## ordered Ba0.5Sr0.25Ca0.25 (space group Cm), Hf dopant on a Ca site (Hf_Ca), 1/9 substitution
r2SCAN results
remark: doubtful: a missing or small moment may come from starting with too little spin, or none
electronic DOS in a window of about ±0.4 eV centered on the Fermi energy: 1.426 states/eV per atom

## Al2CoO8Te (space group Cmmm)
sX-LDA results
calculated energy gap between occupied and unoccupied states: 0.133 eV
largest local spin magnetic moment μ_spin: 2.051 μB

## FeLa2O6Pd (space group R-3)
PBEsol results
remark: not the ground state
calculated Eg: 0.00 eV

## Rb3O4F (space group I4/mmm)
PBEsol results
bulk modulus B: 24 GPa

## RuPt (space group P-6m2)
HSE06 results
calculated Eg: 0.00 eV

## NiO4V (space group C2/m), (001) surface, t_film = 12.0 Å
PBEsol results
average nearest-neighbor distance: 1.767 Å
distance between the top and bottom atomic planes of the slab: 10.44 Å
shortest interatomic distance: 1.628 Å

## CuMg3Pt2Y3 (space group P31m), neutral Y-site vacancy (V_Y), 27-atom simulation cell
r2SCAN results
average outward displacement of the defect's nearest neighbors: -0.069 Å
largest host-atom relaxation distance: 0.523 Å

## Ca2Pt3Si4Ti (space group C222), Cu dopant on a Pt site (Cu_Pt) (4-fold site), 1/9 substitution
HSE06 results
electronic DOS in a window of about ±0.4 eV centered on the Fermi energy: 0.344 states/eV per atom

## MgMnPd14 (space group P4/mmm), neutral Mn-on-Pd antisite defect (Mn_Pd) (site 1 of 5), 32-site supercell, all Δμ = 0 relative to the elemental phases
PBEsol results
E_f: -0.59 eV

## AuFe2Pd8, (001) film, ≈12-Å-thick layer with the outermost Pd substituted by Pt, indices in the ordered crystal's lattice basis
HSE12s results
remark: doubtful: the cells may be in different spin or electronic states, so their differences needn't come from the stated change
electronic DOS in a window of about ±0.2 eV centered on the Fermi energy: 0.343 states/eV per atom
DOS spin polarization near EF: -39.33 %
largest local spin magnetic moment μ_spin: 4.029 μB

## orthorhombic EuF3
PBEsol results
calculated widest band gap in the vicinity of the Fermi level: 3.772 eV
calculated energy gap between occupied and unoccupied states: 0.000 eV

## Ni3Pt (space group I4/mmm), (100) surface, t_film = 7.2 Å
r2SCAN results
average nearest-neighbor distance: 2.493 Å
distance between the top and bottom atomic planes of the slab: 5.414 Å
shortest interatomic distance: 2.462 Å

## As2GeNi5 (space group Immm), (001) surface, t_film = 11.2 Å
HISS results
remark: doubtful: it includes the strain energy of another functional's geometry
surface energy per unit area: 1.31 J/m²

## Pd3Pt (space group I4/mmm)
PBEsol results
volume: 14.6 Å^3/atom

## NiRuW2 (space group I4/mmm), (100) surface, t_film = 5.7 Å
PBEsol results
electronic DOS in a window of about ±0.2 eV centered on the Fermi energy: 1.002 states/eV per atom

## Al3P2Sb (space group I-4m2), Ge dopant on an Al site (Ge_Al) (next to 2 P and 2 Sb), 1/15 substitution
PBEsol results
remark: doubtful: the moment doesn't fit the electron count, so bands are partly filled on this k-mesh
total magnetic moment per cell: 0.630 μB
largest local spin magnetic moment μ_spin: 0.078 μB

## HfTiInAl (space group I4/mmm)
r2SCAN results
electronic DOS in a window of about ±0.4 eV centered on the Fermi energy: 0.669 states/eV per atom
G_Hill: 63.19 GPa
isotropic Young's modulus in the Voigt–Reuss–Hill (VRH) scheme: 159.4 GPa
mixing enthalpy with respect to P4/mmm Ti2InAl and P4/mmm Hf2InAl: 2.996 meV atom⁻¹
Poisson's ratio (Hill): 0.262
longitudinal sound speed in the polycrystalline material: 4.898 km s⁻¹

## GaH2K (space group Cmcm)
PBEsol results
ΘD (elastic): 277.3 K

## Au2Ca2Zn (space group P4/mbm), (100) surface, t_film = 11.0 Å
PBEsol+D3 results
remark: doubtful
electronic DOS in a window of about ±0.2 eV centered on the Fermi energy: 0.450 states/eV per atom

## Ga4In2SeTe5, neutral Ga-on-In antisite defect (Ga_In) (next to 1 Ga, 2 Se and 1 Te) in a sheet, 36-atom simulation cell
PBEsol results
remark: doubtful
electron affinity χ: 3.66 eV

## Mo3NbSe4Te4 (space group P3m1)
PBEsol+DMFT results
long-time d-shell moment in the paramagnet (maximum over sites): 0.291 μB
max. d-shell μ_inst: 1.799 μB

## AgCl6Na2Tl (space group R3), Pb dopant on a Tl site (Pb_Tl), 1/4 substitution
HSE06 results
calculated widest band gap in the vicinity of the Fermi level: 2.073 eV
largest local spin magnetic moment μ_spin: 0.112 μB

## K4CdCl6 (space group R-3c), neutral K vacancy (6-fold site), 44-atom cell
LDA results
total magnetic moment per cell: 0.946 μB
largest local spin magnetic moment μ_spin: 0.061 μB

## Al4C5Zr2 (space group C2/m)
LDA results
electronic DOS in a window of about ±0.4 eV centered on the Fermi energy: 0.169 states/eV per atom